Simulation summary

GaYCO (P63mc) was studied in r²SCAN, where its lowest zone-centre optic mode frequency (negative when imaginary) equals 86.73 cm⁻¹, its average ε∞ equals 7.162, its polarization-averaged long-wavelength refractive index equals 2.676 and its birefringence Δn (ne − no) equals -0.346.
Within r²SCAN, CdKSbCl6 (P312) ((0001)-plane biaxial strain: -1%) is found to have an elastic strain energy of 0.643 meV atom⁻¹ and a mean in-plane stress (negative in compression) of -0.333 GPa.
Within OFR2, B2NP (Pmn21) is found to have a volume of 8.7 A^3/atom.
Ga3Al3Sb5As (P3m1) was studied in GGA-PBEsol, where its volume equals 27.9 A^3/atom.